C11H8CdClN3S [P-1, no. 2]
functional: HSE06
calculated energy gap: 3.59 eV